DFT-PBEsol predicts that the band of the O-H stretch of OH bonded to Hf (the highest in wavenumber of 3 such; one mode per cell) at the reacting site before the step Hf-O-H* + Ti(OMe)4 → Hf-O-Ti(OMe)3* + MeOH (earlier: HfCl4 binds at O-H and loses Cl as HCl, then H2O replaces the grafted group's Cl with OH, releasing HCl (three times)) on OH-terminated α-cristobalite SiO₂(101) with 4.9 single Si-OH groups per nm² (cell area 1.6 nm²) has a mean length of the stretching bonds of 0.964 Å.